First-principles data

compound & space group & functional & result & measured \\
\hline
NaPd3SiP & Imm2 & DFT-r2SCAN & density 6.86 g/cm³; cohesive energy 4.16 eV/atom; states at Fermi level 0.27 per eV per atom & - \\
K2ZnPH & I4mm & DFT-r2SCAN & density 1.96 g/cm³; cohesive energy 1.98 eV/atom & - \\
YTiTaO6 & Cm & DFT-r2SCAN & density 5.91 g/cm³; energy above competing phases 21 meV/atom; cohesive energy 7.22 eV/atom & - \\
YPdPb & P-62m & DFT-r2SCAN & density 9.83 g/cm³; energy above competing phases -63 meV/atom; cohesive energy 4.49 eV/atom; states at Fermi level 0.37 per eV per atom & - \\
KBe2F5 & P321 & r²SCAN+rVV10 & density 2.54 g/cm³; energy above competing phases 5 meV/atom; cohesive energy 5.09 eV/atom & - \\
CdHfO3 & R32 & DFT-r2SCAN & density 8.57 g/cm³; energy above competing phases 62 meV/atom; cohesive energy 5.91 eV/atom & - \\
YBiAl3Se5 & P-31m & r²SCAN+rVV10 & density 4.62 g/cm³; energy above competing phases 89 meV/atom; cohesive energy 4.20 eV/atom & - \\
KTiF4 & P4/mmm & r²SCAN+U & density 2.68 g/cm³ & - \\
VMoN2 & P-6m2 & DFT-PBE & density 7.71 g/cm³; cohesive energy 6.32 eV/atom; states at Fermi level 0.49 per eV per atom & - \\
LiNi2O4 & P2/m & DFT-r2SCAN & density 4.74 g/cm³; energy above competing phases 45 meV/atom; cohesive energy 4.48 eV/atom & - \\
TiIr2Si2 & P-3m1 & DFT-r2SCAN & density 10.68 g/cm³; cohesive energy 6.37 eV/atom; states at Fermi level 0.158 per eV per atom & - \\
TaCo4P2 & P42/mnm & DFT-r2SCAN & density 9.90 g/cm³; energy above competing phases 90 meV/atom; cohesive energy 5.25 eV/atom; states at Fermi level 0.61 per eV per atom & - \\
MgIn2SnSb4 & I-42m & DFT-r2SCAN & density 5.10 g/cm³; energy above competing phases 0 meV/atom & - \\
GaBN2 & Pna21 & DFT-PBE & density 5.33 g/cm³; energy above competing phases 215 meV/atom; cohesive energy 5.49 eV/atom & - \\
β-Rb2C2O4 & - & DFT-r2SCAN & density 3.35 g/cm³; cohesive energy 5.18 eV/atom & - \\
GaTeI & Pnnm & DFT-r2SCAN & density 4.75 g/cm³; energy above competing phases -30 meV/atom; cohesive energy 2.63 eV/atom & GaTeI (phase not stated): density = 4.75 g/cm³ \\
MgSeO4 & Cmcm & DFT-r2SCAN & density 3.83 g/cm³; energy above competing phases -70 meV/atom; cohesive energy 4.17 eV/atom & - \\
Li2FeSiO4 & P21/m & r²SCAN+U & density 3.53 g/cm³ & - \\
thortveitite-type Ca2As2O7 & C2/m & DFT-r2SCAN & density 3.59 g/cm³; cohesive energy 4.98 eV/atom & - \\
CeFe8Ni4 & I4/mmm & DFT-r2SCAN & density 8.10 g/cm³; cohesive energy 4.69 eV/atom; states at Fermi level 0.604 per eV per atom & - \\
KFeCoAs2 & P21/m & DFT-r2SCAN & density 5.02 g/cm³; energy above competing phases 20 meV/atom; cohesive energy 3.56 eV/atom; states at Fermi level 0.27 per eV per atom & - \\
Eu2BeSi3 & Fmmm & DFT-r2SCAN & density 5.46 g/cm³; cohesive energy 4.28 eV/atom; states at Fermi level 0.59 per eV per atom & - \\
ε-HfH2 & I4/mmm & DFT-r2SCAN & density 11.59 g/cm³; cohesive energy 4.21 eV/atom; states at Fermi level 0.16 per eV per atom & density = 11.4 g/cm³ (tetragonal, 298 K) \\
RbMn2P2H & C2/m & DFT-r2SCAN & density 3.69 g/cm³; energy above competing phases 8 meV/atom; cohesive energy 3.30 eV/atom & - \\
HfTeSe & P3m1 & r²SCAN+D4 & density 7.44 g/cm³; energy above competing phases 8 meV/atom & - \\
Ti2Nb2Ga & I4/mmm & DFT-r2SCAN & density 6.82 g/cm³; cohesive energy 5.16 eV/atom; states at Fermi level 0.737 per eV per atom & - \\
YMn4B4 & P42/nmc & DFT-r2SCAN & density 6.05 g/cm³; energy above competing phases 135 meV/atom; cohesive energy 4.96 eV/atom; states at Fermi level 0.45 per eV per atom & - \\
CsNa5Te3 & P-3m1 & r²SCAN+rVV10 & density 3.29 g/cm³; energy above competing phases 55 meV/atom; cohesive energy 2.64 eV/atom & - \\
cubic RbNiF3 & Pm-3m & DFT-PBE & density 4.76 g/cm³; energy above competing phases 8 meV/atom; cohesive energy 3.97 eV/atom & RbNiF3 (6H, P63/mmc): density = 4.742 g/cm³ (single crystal, X-ray density, X-ray diffraction) \\
Mn2VF6 & P42/m & r²SCAN+U & density 2.48 g/cm³; energy above competing phases 81 meV/atom & - \\
Ni2SeBr2 & P63/mmc & r²SCAN+rVV10 & density 5.83 g/cm³; energy above competing phases 0 meV/atom; cohesive energy 3.65 eV/atom & - \\
Pb3Bi2Te6 & R-3m & rev-vdW-DF2 & density 7.90 g/cm³; energy above competing phases 0 meV/atom & - \\